| formula | system | functional | remark | result |
|---|---|---|---|---|
| O₂ on F-terminated monoclinic HfO₂(1̄11), 18.3 F per nm² | coverage 0.76 × 10¹⁴ cm⁻², molecular state | r²SCAN+rVV10 | the surface is metastable, as it has a lower form | surface distortion energy 0.01 eV; energy cost of distorting the adsorbate from its free geometry to its adsorbed geometry 0.00 eV; E_int between the deformed adsorbate and surface -0.19 eV; E_ads,nl (nonlocal dispersion part of the adsorption energy) -0.13 eV; ΔZPE_ads 0.02 eV; highest harmonic ν̃ of the adsorbate 1619 1/cm |
| SiH3(NiPr2) adsorbed on α-cristobalite SiO2(101) with 4.9 single silanols per nm² | coverage 0.61 per nm², intact | r²SCAN+rVV10 | - | surface distortion energy 0.14 eV; energy cost of distorting the adsorbate from its free geometry to its adsorbed geometry 0.09 eV; E_int between the deformed adsorbate and surface -1.03 eV; E_ads,nl (nonlocal dispersion part of the adsorption energy) -0.38 eV |
| Hf(OMe)4 adsorbed on bare α-MoO3(010) | coverage 0.77 × 10¹⁴ cm⁻², molecular state | r²SCAN+rVV10 | - | surface distortion energy 0.06 eV; energy cost of distorting the adsorbate from its free geometry to its adsorbed geometry 0.50 eV; E_int between the deformed adsorbate and surface -1.14 eV; E_ads,nl (nonlocal dispersion part of the adsorption energy) -0.52 eV |
| MoO₂Cl₂ on the bare TiN(100) surface | coverage 0.86 × 10¹⁴ cm⁻², molecular state | r²SCAN+rVV10 | - | surface distortion energy 1.86 eV; energy cost of distorting the adsorbate from its free geometry to its adsorbed geometry 5.36 eV; E_int between the deformed adsorbate and surface -12.09 eV; E_ads,nl (nonlocal dispersion part of the adsorption energy) -0.60 eV; ΔZPE_ads 0.02 eV; highest harmonic ν̃ of the adsorbate 729 1/cm |
| AlMe2Cl adsorbed on the bare NiO(100) surface | coverage 0.73 × 10¹⁴ cm⁻², molecular state | r²SCAN+rVV10 | no Hubbard U | surface distortion energy 0.39 eV; energy cost of distorting the adsorbate from its free geometry to its adsorbed geometry 0.77 eV; E_int between the deformed adsorbate and surface -3.75 eV; E_ads,nl (nonlocal dispersion part of the adsorption energy) -0.49 eV |
| B(OiPr)3 adsorbed on hydroxylated α-Al2O3(0001), with 15.3 bridging OH per nm² | coverage 0.73 per nm², intact | r²SCAN+rVV10 | - | surface distortion energy 0.04 eV; energy cost of distorting the adsorbate from its free geometry to its adsorbed geometry 0.16 eV; E_int between the deformed adsorbate and surface -1.15 eV; E_ads,nl (nonlocal dispersion part of the adsorption energy) -0.67 eV |
| BMe3 adsorbed on bare Ru(0001) | coverage 0.99 × 10¹⁴ cm⁻², molecular state | r²SCAN+rVV10 | - | surface distortion energy 0.18 eV; energy cost of distorting the adsorbate from its free geometry to its adsorbed geometry 1.32 eV; E_int between the deformed adsorbate and surface -2.87 eV; E_ads,nl (nonlocal dispersion part of the adsorption energy) -0.60 eV |
| Co(EtCp)2 adsorbed on bare Cu(111) | coverage 0.67 × 10¹⁴ cm⁻², molecular state | r²SCAN+rVV10 | - | surface distortion energy 0.01 eV; energy cost of distorting the adsorbate from its free geometry to its adsorbed geometry 0.23 eV; E_int between the deformed adsorbate and surface -1.89 eV; E_ads,nl (nonlocal dispersion part of the adsorption energy) -0.73 eV |
| adsorbed F on the (2×1)-reconstructed Ge(100) surface with each dimer atom capped by one Cl | adsorbate surface density 0.78 × 10¹⁸ m⁻² | r²SCAN+rVV10 | a bond of the surface opens | surface distortion energy 1.77 eV; E_int between the deformed adsorbate and surface -5.08 eV; E_ads,nl (nonlocal dispersion part of the adsorption energy) -0.10 eV; ΔZPE_ads 0.05 eV; highest harmonic ν̃ of the adsorbate 609 1/cm |
| SiCl₄ on the bare InP(110) surface | coverage 0.68 × 10¹⁴ cm⁻², molecular state | r²SCAN+rVV10 | at best metastable, as a reacted form is lower in r2SCAN+rVV10 | surface distortion energy 0.01 eV; energy cost of distorting the adsorbate from its free geometry to its adsorbed geometry 0.02 eV; E_int between the deformed adsorbate and surface -0.56 eV; E_ads,nl (nonlocal dispersion part of the adsorption energy) -0.33 eV; ΔZPE_ads 0.01 eV; highest harmonic ν̃ of the adsorbate 624 1/cm |
| adsorbed HBr on Si(111):Cl with every surface Si site bearing one Cl | coverage 0.87 × 10¹⁴ cm⁻², molecular state | r²SCAN+rVV10 | - | surface distortion energy 0.00 eV; energy cost of distorting the adsorbate from its free geometry to its adsorbed geometry 0.00 eV; E_int between the deformed adsorbate and surface -0.16 eV; E_ads,nl (nonlocal dispersion part of the adsorption energy) -0.09 eV; ΔZPE_ads 0.02 eV; highest harmonic ν̃ of the adsorbate 2598 1/cm |
| AlCl3 adsorbed on bare diamond(100), with symmetric dimers (2×1) | coverage 0.99 per nm², intact | r²SCAN+rVV10 | a lower magnetic state wasn't used; partly dissociated, with a bond stretched by over 18% | surface distortion energy 1.01 eV; energy cost of distorting the adsorbate from its free geometry to its adsorbed geometry 1.64 eV; E_int between the deformed adsorbate and surface -4.93 eV; E_ads,nl (nonlocal dispersion part of the adsorption energy) -0.46 eV; ΔZPE_ads 0.03 eV; highest harmonic ν̃ of the adsorbate 588 1/cm |
| NH₃ adsorbed on fluorinated bixbyite Y₂O₃(111) with 3.1 bridging F per nm² | coverage 0.52 × 10¹⁴ cm⁻², molecular state | r²SCAN+rVV10 | - | surface distortion energy 0.10 eV; energy cost of distorting the adsorbate from its free geometry to its adsorbed geometry 0.01 eV; E_int between the deformed adsorbate and surface -1.14 eV; E_ads,nl (nonlocal dispersion part of the adsorption energy) -0.11 eV; ΔZPE_ads 0.10 eV; highest harmonic ν̃ of the adsorbate 3582 1/cm |
| W(CO)₆ on the bare RuAl(110) surface | coverage 1.00 × 10¹⁴ cm⁻², molecular state | r²SCAN+rVV10 | at best metastable, as a reacted form is lower in r2SCAN+rVV10 | surface distortion energy 0.54 eV; energy cost of distorting the adsorbate from its free geometry to its adsorbed geometry 4.57 eV; E_int between the deformed adsorbate and surface -8.85 eV; E_ads,nl (nonlocal dispersion part of the adsorption energy) -0.96 eV |
| TiCl₄/Ni(100), clean surface | coverage 1.04 × 10¹⁴ cm⁻², molecular state | r²SCAN+rVV10 | - | surface distortion energy 0.52 eV; energy cost of distorting the adsorbate from its free geometry to its adsorbed geometry 3.74 eV; E_int between the deformed adsorbate and surface -7.84 eV; E_ads,nl (nonlocal dispersion part of the adsorption energy) -0.78 eV; ΔZPE_ads 0.00 eV; highest harmonic ν̃ of the adsorbate 356 1/cm |
| NH3 adsorbed on bare wurtzite ZnO(10-10) | coverage 0.75 per nm², intact | r²SCAN+rVV10 | - | surface distortion energy 0.30 eV; energy cost of distorting the adsorbate from its free geometry to its adsorbed geometry 0.02 eV; E_int between the deformed adsorbate and surface -1.78 eV; E_ads,nl (nonlocal dispersion part of the adsorption energy) -0.13 eV; ΔZPE_ads 0.12 eV; highest harmonic ν̃ of the adsorbate 3579 1/cm |
| HF/Rh(111), clean surface | coverage 1.01 × 10¹⁴ cm⁻², molecular state | r²SCAN+rVV10 | - | surface distortion energy 0.01 eV; energy cost of distorting the adsorbate from its free geometry to its adsorbed geometry 0.01 eV; E_int between the deformed adsorbate and surface -0.30 eV; E_ads,nl (nonlocal dispersion part of the adsorption energy) -0.10 eV; ΔZPE_ads 0.02 eV; highest harmonic ν̃ of the adsorbate 3718 1/cm |
| Ru(acac)3 adsorbed on 4H-SiC(0001), with one OH on each top Si atom | coverage 0.56 per nm², intact | r²SCAN+rVV10 | an idealized termination | surface distortion energy 0.06 eV; energy cost of distorting the adsorbate from its free geometry to its adsorbed geometry 0.07 eV; E_int between the deformed adsorbate and surface -0.84 eV; E_ads,nl (nonlocal dispersion part of the adsorption energy) -0.60 eV |
| clean anatase TiO₂(101) with adsorbed HBr | coverage 0.86 × 10¹⁴ cm⁻², molecular state | r²SCAN+rVV10 | at best metastable, as a reacted form is lower in r2SCAN+rVV10 | surface distortion energy 0.04 eV; energy cost of distorting the adsorbate from its free geometry to its adsorbed geometry 0.00 eV; E_int between the deformed adsorbate and surface -0.48 eV; E_ads,nl (nonlocal dispersion part of the adsorption energy) -0.15 eV; ΔZPE_ads 0.03 eV; highest harmonic ν̃ of the adsorbate 2598 1/cm |
| CO₂ over W(110) half covered by a (2×1) O adlayer in threefold hollows | coverage 0.88 × 10¹⁴ cm⁻², molecular state | r²SCAN+rVV10 | a lower site may have been missed | surface distortion energy 0.25 eV; energy cost of distorting the adsorbate from its free geometry to its adsorbed geometry 4.55 eV; E_int between the deformed adsorbate and surface -5.50 eV; E_ads,nl (nonlocal dispersion part of the adsorption energy) -0.29 eV; ΔZPE_ads -0.02 eV; highest harmonic ν̃ of the adsorbate 1795 1/cm |
| MoCl₅(ads) on bare monoclinic-phase ZrO₂(1̄11) | coverage 0.75 × 10¹⁴ cm⁻², molecular state | r²SCAN+rVV10 | at best metastable, as a reacted form is lower in r2SCAN+rVV10 | surface distortion energy 2.14 eV; energy cost of distorting the adsorbate from its free geometry to its adsorbed geometry 1.75 eV; E_int between the deformed adsorbate and surface -7.43 eV; E_ads,nl (nonlocal dispersion part of the adsorption energy) -0.66 eV; ΔZPE_ads 0.03 eV; highest harmonic ν̃ of the adsorbate 420 1/cm |
| HBr adsorbed on Co(0001) precovered with 1 ML H in fcc hollows | coverage 1.19 × 10¹⁴ cm⁻², molecular state | r²SCAN+rVV10 | - | surface distortion energy 0.00 eV; energy cost of distorting the adsorbate from its free geometry to its adsorbed geometry 0.00 eV; E_int between the deformed adsorbate and surface -0.19 eV; E_ads,nl (nonlocal dispersion part of the adsorption energy) -0.12 eV; ΔZPE_ads 0.01 eV; highest harmonic ν̃ of the adsorbate 2537 1/cm |
| CO on a GaN(0001) slab with NH₂ on three out of four top Ga atoms and NH₃ on the others | coverage 0.95 × 10¹⁴ cm⁻², molecular state | r²SCAN+rVV10 | the slab has an unscreened polarization field | surface distortion energy 0.00 eV; energy cost of distorting the adsorbate from its free geometry to its adsorbed geometry 0.00 eV; E_int between the deformed adsorbate and surface -0.14 eV; E_ads,nl (nonlocal dispersion part of the adsorption energy) -0.08 eV; ΔZPE_ads 0.02 eV; highest harmonic ν̃ of the adsorbate 2180 1/cm |
| MoF₆/Cl/Si₀.₅Ge₀.₅(100)-(2×1) with 1 ML Cl, i.e. one Cl per surface dimer atom | coverage 0.82 × 10¹⁴ cm⁻², molecular state | r²SCAN+rVV10 | the gap nearly closes, so it's sensitive to the cell and method; one random arrangement of the alloy | surface distortion energy 0.05 eV; energy cost of distorting the adsorbate from its free geometry to its adsorbed geometry 0.00 eV; E_int between the deformed adsorbate and surface -0.34 eV; E_ads,nl (nonlocal dispersion part of the adsorption energy) -0.25 eV |